compound  symmetry  system  method  result
intermetallic CaPd4In2(100)  I4/mcm  thickness t = 7.9 Å  PET-OMat-S (machine-learned potential)  surface energy γ 1.03 J/m^2
TaW2S4Se2  Cm  -  HSE06+D3(BJ)  calculated band gap E_g 0.00 eV
Ge6TeSe5  Cm  neutral He interstitial, 36-atom cell  r2SCAN  largest host-atom relaxation distance 0.410 Å
BrCl  Cmcm  neutral interstitial hydrogen, calculated in a cell of 32 atoms  PBEsol+D3(BJ)  total spin moment per cell 1.002 μ_B; largest local spin magnetic moment μ_spin 0.194 μ_B